DFT results

ScAlN2 (space group R3m) (at 1.5 GPa) was studied in PBE, where its calculated E_g (direct) equals 3.164 eV.